Computed values

formula; symmetry; system; functional; remark; result; measured
Al8Si; I4/mmm; -; r²SCAN; -; bulk modulus 93 GPa; -
CsNdCuTe3; Cmcm; -; r²SCAN, for the best-conducting or the mean polarisation; -; lowest plasmon energy (best-conducting or mean polarization) 1.47 eV; -
DyPtIn; P-62m; -; linear response in r²SCAN; -; λep 0.74; -
PdSeS; Pca21; (100) face; r²SCAN+rVV10; -; specific surface energy 0.23 J/m²; -
NaCl-type LaO; -; (211) face; r²SCAN; -; specific surface energy 1.14 J/m²; -
PtS; P42/mmc; -; r²SCAN; -; magnetization M 0.00 μ_B/atom; -
BaPt3Zn2; Cmcm; (010) face; r²SCAN+rVV10; -; specific surface energy 1.17 J/m²; -
Sr3CuO4F; P4/mbm; -; r²SCAN+U; -; heat of formation -2.65 eV per atom; -
LaZnAlP2O; Pmn21; -; HSE; -; "HSE06 lattice thermal conductivity in the a direction at 300 K from the phonon BTE 5.03 W m-1 K-1; BTE-calculated LTC along the b axis at 300 K using HSE06 2.37 W m-1 K-1; lattice thermal conductivity along the c axis at 300 K (BTE, HSE06) 2.97 W m-1 K-1; HSE06 BTE mean free path Λ50 at 50% thermal conductivity accumulation at 300 K 35.5 nm; average isotopically pure lattice thermal conductivity at 300 K (BTE, HSE06) 3.47 W m-1 K-1; Γ_4ph/Γ_total of heat-carrying modes (300 K, BTE, HSE06) 10.1 %"; -
MgAl2SiP4; I-42m; (102) surface; r²SCAN+rVV10; -; specific surface energy 1.09 J/m²; -
half-Heusler ScNiBi; -; -; r²SCAN; -; atomic volume 19.9 Å³ per atom; -
Nd3Ni2TaO9; P21/c; -; Boltzmann equation in r²SCAN+U; -; "relative contribution of phonon coherences to the lattice thermal conductivity at 300 K (BTE, r2SCAN+U) 18.39 %; mean relative phonon linewidth at 300 K (r2SCAN+U) 2.5 %"; -
double perovskite Eu2HoTaO6; -; -; r²SCAN; -; heat of formation -3.46 eV per atom; -
SiC; P63; start: r²SCAN, carriers: holes; G₀W₀@r²SCAN, with spin-orbit coupling where it matters, averaged at 300 K, over all directions; -; average hole effective mass (G0W0) 1.10 mₑ; SiC (alpha, wurtzite, P63mc): hole mass = 1 m_e (300 K)
AlB2; P6/mmm; -; isotropic Eliashberg theory in PBEsol; -; Tc (isotropic Migdal–Eliashberg) 1.4 K; -
NaDyF4; P1; -; HSE; 4f levels left out; computed smallest valence-to-conduction band separation at the same k-point 9.76 eV; -